Calculated properties

Calculations on RhSeBr in C2/m with r2SCAN+rVV10 shifted to the HSE06 gap yield a theoretical onset energy in excess of the band gap Eg of 0.25 eV, a direct-transition absorption onset at α = 10 × 10⁴ cm⁻¹ of 2.36 eV, a coefficient of direct absorption for 589 nm light of 4.2 per μm and a maximum theoretical PV efficiency for a 0.5-micrometer-thick absorber (direct absorption only) of 21.0 %.
Calculations on triclinic Li₂MnV(PO₄)₂(OH)₂ in P1̄, no. 2 with r2SCAN+U shifted to the HSE06 gap yield a theoretical onset energy in excess of the band gap Eg of 0.01 eV, a direct-transition absorption onset at α = 10 × 10⁴ cm⁻¹ of 2.74 eV, a coefficient of direct absorption for 589 nm light of 0.00 per μm and a maximum theoretical PV efficiency for a 0.5-micrometer-thick absorber (direct absorption only) of 5.5 %.